Zr$_{3}$Pt$_{4}$As$_{4}$ (#121)
functional: HISS
theoretical smallest direct gap: 1.297 eV
hole mass (harmonic mean over directions): 0.304 m_e

Ga$_{2}$Al$_{5}$P$_{4}$As$_{3}$ (#160)
functional: GGA-PBEsol
lowest optical phonon at the zone centre (negative if imaginary): 42.75 cm⁻¹
mean lattice thermal conductivity at 300 K: 28.85 W/(m K)
lattice thermal conductivity across the c axis at 300 K: 34.58 W/(m K)
lattice thermal conductivity along the c axis at 300 K: 17.40 W/(m K)
mean lattice thermal conductivity at 300 K with a single isotope of each element: 29.13 W/(m K)